First-principles data

## Si: silicon with 1 As and 1 B added, and 3 Si removed, structure d24249
PBEsol results
energy change from the start: -0.40 eV

## HfO2: the (−111) surface of monoclinic HfO2 with 1 C, 2 F and 3 H added, structure 5a018b
DFT-r2SCAN results
energy change from the start: -6.83 eV